Computed values

crystal & symmetry & system & method & remark & result \\
\hline
fcc Cu symmetric tilt Σ5 (310)/[001] GB with Ta solute & - & area per solute atom of 0.81 nm² & r2SCAN & not checked against measurements & segregation energy to the free surface, referenced to a substitutional solute in bulk Cu, most favourable site on either fracture surface (negative favours segregation) -0.34 eV \\
zb-Al$_{0.75}$Sc$_{0.25}$N with 12.5% of the cations replaced by Zn and 4.17% of the N sites left vacant for charge compensation & - & zero pressure, one Al$_{30}$Sc$_{12}$Zn$_6$N$_{46}$ SQS & HSE06 on r²SCAN+rVV10 geometries & this method missed its lab check & calculated energy gap (counting any defect levels) 1.91 eV \\
unsupported (110) nanosheet comprising 8 cationic layers of t-Hf$_{0.5}$Zr$_{0.5}$O$_2$ (P42/nmc) & - & indexed on a 3.6 × 3.6 × 5.2 Å cell, Hf and Zr in alternate planes, in-plane lattice relaxed, with areas as cut, bare & one-shot HSE06 on r²SCAN+rVV10 orbitals and geometries & not checked against measurements & specific surface energy (mean of both faces) 1.60 J m-2; energy measured from that of the bulk P21/c monoclinic structure 453.3 meV per cation; E$_{rel}$ of the parent crystal (reference: bulk monoclinic P21/c) 125.9 meV per cation \\
H-terminated Si(001)-(2×1) except at the reaction site & - & reaction SiH2Cl* + H* → SiH2* + HCl(g) (elimination from an adsorbed fragment; the group's Cl leaves with the other site's H) at the two atoms of one dimer (Ge-SiH2Cl and Ge-H), periodic surface cell, 2.36 nm² & r²SCAN+rVV10 & not checked against measurements; a lower path may exist; the path's product lies well above the lowest & backward barrier from the adsorbed products 0.26 eV \\
α-quartz silica & P3$_2$21 & nitrogen-for-oxygen substitution paired with a tin-for-silicon substitution, charge 0, spin 1/2, about C1 symmetry, nucleus: O with 2 Si at 1.61 Å, 3.01 Å from the atom with the most spin & r²SCAN on HSE06 geometries & in a test radical the isotropic part was over 25% off the all-electron value & ¹⁷O isotropic hyperfine coupling constant -2.76 MHz; anisotropic part b of the ¹⁷O hyperfine interaction (A∥ = a$_{iso}$ + 2b) -1.27 MHz \\
isolated neutral Al–V atom pair & - & head-on impact, CM-frame energies, lowest electronic state obtained & scalar-relativistic LDA & not checked against measurements & distance of closest approach at 1 eV 1.765 Å; distance of closest approach at 3 eV 1.638 Å; distance of closest approach at 10 eV 1.402 Å; distance of closest approach at 30 eV 1.161 Å; distance of closest approach at 100 eV 0.907 Å; distance of closest approach at 300 eV 0.649 Å \\
alpha-alumina & R$\bar{3}$c & carbon-for-oxygen substitution paired with hydrogen in an interstitial position, charge +1, C1 symmetry, local vibrational mode: the highest of 3, mainly a stretch of C-H & r2SCAN & - & mode kinetic energy fraction on the defect H 0.93; mode kinetic energy fraction on the defect C 0.07; angle between the c axis and the displacement of the defect H atom 78 deg \\
amorphous Ga-Zn oxide (Ga:Zn = 1:1) & - & O vacancy holding one H (charge 0; as H on metal; the missing O was bonded to 1 Ga and 3 Zn; nearest metals Zn at 2.0 Å, Zn at 2.0 Å, Ga at 2.0 Å, Zn at 2.1 Å and Zn at 3.6 Å) & HSE06 & not checked against measurements; a learned potential made the glass & energy relative to the average of the states with one more and one fewer electron (positive means this form is never stable) 1.22 eV \\
Si(100)(2×1)-F, one F atop each dimer atom & - & etch step F2(g) → F (on a further Si) + F (on a further Si and a further Si), with the surface's Si-Si parted (the first reaction of F2 near the Si-Si dimer bond of (*Ge)2(*SiF)SiF; Ge in place of two of the site's Si neighbours), 1.18 nm^2 surface supercell & rev-vdW-DF2//r²SCAN+rVV10 & not checked against measurements & adsorption energy of the reactant in the initial state, negative when bound -0.17 eV; reaction energy referenced to the separated reactants -5.64 eV \\
H-adsorbed bixbyite-phase In$_2$O$_3$(111) (surface density 6.8 H nm⁻², no preadsorbed species) & - & 1.78 nm^2 surface supercell & HSE06//r²SCAN+rVV10 & a rebuilt layer, which a real surface needn't reach; electrons probably enter the slab's conduction band, so it's sensitive to the cell and method; its electronic state is in doubt & highest occupied state of the slab's upper half relative to the vacuum level -3.39 eV; local LUMO energy in the slab's upper half (vacuum level as zero) -3.24 eV \\
amorphous In-Zn oxide (In:Zn = 2:1) & - & In atom (bonded to 6 O at 2.11 to 2.37 Å), defect-free, quenched sample 1 & HSE06 on r²SCAN geometries & such values missed their lab check, which had only other elements; a learned potential made the glass & C_Q (e²qQ/h) of ¹¹⁵In 189 MHz \\
one Mo atom on substrate-free monolayer 1H-MoTe$_2$ with an isolated O_Te point defect in the top Te sublayer & - & - & rev-vdW-DF2 on r²SCAN+rVV10 geometries & not checked against measurements & penetration barrier through the sheet from the most stable site 3.96 eV \\
a-InGaZnO$_4$ (low density, 4.75 g/cc) & - & O atom (bonded to 1 In and 2 Zn; 3.31 Å from the defect) at an O vacancy (charge +2; the missing O was bonded to 1 In and 2 Zn; nearest metals In at 2.3 Å, Zn at 2.5 Å, Zn at 2.8 Å, Ga at 3.2 Å and Ga at 3.4 Å) & r2SCAN & not checked against measurements; a learned potential made the glass; without the cell's charged background, about 0.2 eV higher per unit of positive charge; with the core hole its sign may differ & O 1s binding energy shift in the initial-state approximation, relative to the O mean in the pristine film -0.35 eV; O 1s BE shift (initial state only, same atom, defective minus pristine) 0.40 eV \\
ScCl$_2$⁺ formation from gas-phase ScHCl$_2$ (e⁻ + ScHCl$_2$ → ScCl$_2$⁺ + H + 2e⁻) & - & - & B2GP-PLYP-D3(BJ)//ωB97X-D3(BJ) & not checked against measurements & thermodynamic energy threshold E$_{thr}$ at 0 K 10.06 eV \\
reaction O2* → 2 O* on Mo/N-terminated β-Mo2N(001) & - & - & harmonic transition-state theory on r²SCAN+rVV10//rev-vdW-DF2 & the same calculation in rev-vdW-DF2 missed its lab check on barriers; it probably has a faster way to split; no saddle, as the path falls straight to the products; a reactant or product has no intact minimum & base-10 logarithm of the per-site reverse rate constant in s⁻¹ at 300 °C and unit coverages -20.2 \\
reaction Ru(C2H5)Cp(CO)2* → Ru(cyclo[CCHCHCHCH])(C2H5)(CO)2* + H* on Ru(0001) precovered with 7.5 H per nm² & - & cell cross-section 1.59 nm^2 & r²SCAN+rVV10//rev-vdW-DF2 & the same calculation in rev-vdW-DF2 missed its lab check on clean surfaces' barriers & E$_{TS}$ − E$_{IS}$, with the adsorbed reactant as initial state 0.16 eV; transition-state energy relative to the gas-phase reactant -2.92 eV; transition-state energy relative to that on the clean surface, both referenced to the gas phase 0.25 eV \\
amorphous phase of In-Ga-Zn-O with 1:1:2 cation stoichiometry & - & Zn atom (bonded to 3 O; 3.24 Å from the defect) at an O vacancy holding one H (charge -1; as H on metal; the missing O was bonded to 2 Ga and 1 Zn; nearest metals Ga at 1.6 Å, Zn at 2.0 Å, In at 3.0 Å, Zn at 3.2 Å and Zn at 3.4 Å) & r2SCAN & not checked against measurements; a learned potential made the glass; it may ionize in a larger cell; metals trap two of the electrons, and in HSE06 such forms are almost never as stable as charge +1; includes a lasting rearrangement of the glass; without the cell's charged background, about 0.2 eV higher per unit of positive charge; with the core hole its sign may differ & Zn 1s binding energy shift in the initial-state approximation, relative to the Zn mean in the pristine film 0.80 eV; Zn 1s BE shift (initial state only, same atom, defective minus pristine) 0.00 eV \\
gas-phase reaction CoCp(CO) + Si(OH)(NH2)3 → CoH(OSi(NH2)3)Cp(CO) & - & second reactant: a molecular model of a silanol on nitride; surface modeled: silicon nitride & PBE0-D3(BJ)//ωB97X-D3(BJ) & not checked against measurements & ΔH‡ (298 K, triplet path, vs. separated reactants) 116.6 kJ mol⁻¹ \\
gas-phase addition reaction of MoO$_2$F$_2$ with HCHO giving Mo(HCOO)(OH)F$_2$ & - & - & PW6B95-D3(BJ)//ωB97X-D3(BJ) & not checked against measurements & relative enthalpy of the triplet transition state for step 2 of 2 at 298 K (separated reactants = 0) 241.6 kJ mol⁻¹ \\
clean C54-TiSi$_2$(001) relative to a-SiO$_2$ with a surface coverage of 4.1 OH nm⁻² & - & initial uptake of tricarbonyl(trimethylenemethane)ruthenium after the inhibitor aniline (100 Pa; a layer with a one-molecule gap in each cell wherever it stays), 10 Pa precursor partial pressure & transition-state theory on optB88-vdW//r²SCAN+rVV10 (no better than guessing on published processes) & r2SCAN+rVV10 missed its lab check on sticking probabilities; first steps on ideal surfaces, not a film's selectivity; one patch of a glass that a learned potential made; the limits are for a further step that takes 1 s or no time; the reference surface relaxed to a lower form; the slab has a lower form; this approach missed its lab check on selectivity; uptake on TiSi2(001) is rough & lower bound of log10 of the TiSi$_2$(001)-to-SiO$_2$ uptake-rate ratio at 150 °C -20.7; lower bound of log10 of the TiSi$_2$(001)-to-SiO$_2$ uptake-rate ratio at 250 °C -19.5; lower bound of log10 of the TiSi$_2$(001)-to-SiO$_2$ uptake-rate ratio at 350 °C -18.6; upper limit of log10 of the uptake rate on TiSi$_2$(001) over that on SiO$_2$ at 150 °C -11.6; upper limit of log10 of the uptake rate on TiSi$_2$(001) over that on SiO$_2$ at 250 °C -7.4; upper limit of log10 of the uptake rate on TiSi$_2$(001) over that on SiO$_2$ at 350 °C -4.3 \\
dissociation of adsorbed CH$_2$CNH into CH$_2$CN* and H* on Si-terminated CoSi$_2$(111) & - & - & harmonic transition-state theory on optB88-vdW//rev-vdW-DF2 & the same calculation in rev-vdW-DF2 missed its lab check on barriers & log10(k$_1$/s⁻¹), forward step, T = 200 °C -0.7; log10(k$_1$/s⁻¹), forward step, T = 300 °C 1.7; log10(k$_1$/s⁻¹), forward step, T = 400 °C 3.3; base-10 logarithm of the per-site reverse rate constant in s⁻¹ at 300 °C and unit coverages 5.4; log10 of the reaction probability per gas-surface collision at 300 °C -0.1 \\
amorphous SiBCN network in which 8% of the atoms are hydrogen (simulation cell Si$_{28}$B$_{24}$N$_{54}$C$_8$H$_{10}$) & - & reaction Si-C + HF → Si-F + H-C of one molecule with one Si-C bond, attack at Si with 2 N and 2 C nearest neighbors, breaking a typical 2.01 Å bond to C, which has 4 Si neighbors and bond angles of 91°, 115° and 117° with that bond & PBE0-D3(BJ) on r²SCAN+rVV10 geometries & the glass is a bond-switching model; this glass's gap and easiest reactions may be those of defects; the molecule splits at another bond first & calculated E$_g$ (supercell, Γ, product state) 3.88 eV \\
SiH4 adsorbed on bare GaN(10-10) & - & coverage 1.01 per nm², intact & HSE06-D3//r²SCAN+rVV10 & not checked against measurements; at best metastable, as a reacted form is lower in r2SCAN+rVV10 & adsorption energy, negative when adsorption is favourable -0.58 eV \\
gas-phase reaction Mo(OEt)4 → Mo(OH)(OEt)3 + C2H4 & - & - & transition-state theory on ωB97M-V//PBE0-D3(BJ) & not checked against measurements & log10 k∞ (s⁻¹) at 200 °C -15.0; log10 k∞ (s⁻¹) at 300 °C -10.0; log10 k∞ (s⁻¹) at 400 °C -6.4 \\